Calculated properties

[r²SCAN] Al4BCP [Imma, No. 74]: computed direct gap Eg^dir = 0.09 eV